DFT results

Formula  Theory  Remark  Optical constant n at 1550 nm
melt-quenched amorphous Ge0.12Te0.51Se0.37  r2SCAN with HSE06's shift  a learned potential made the glass  3.859
amorphous Sb23Ge9In5Se63  r2SCAN with HSE06's shift  a learned potential made the glass  2.934
melt-quenched amorphous Ge0.5As0.16Se0.34  r2SCAN with HSE06's shift  a learned potential made the glass  4.284
melt-quenched amorphous Ge0.28As0.31Te0.16Se0.25  r2SCAN with HSE06's shift  a learned potential made the glass  3.686